DFT results

DD-RSH-CAM gives a vanadium dopant on a B site in c-BN a d_min(V–N), q = +2 of 1.73 Å, a displacement of V from the lattice site in charge state +2 of 0.02 Å, a d_min(V–N), q = +1 of 1.77 Å, a displacement of V from the lattice site in charge state +1 of 0.02 Å, a d_min(V–N), q = 0 of 1.81 Å and a displacement of V from the lattice site in charge state 0 of 0.01 Å.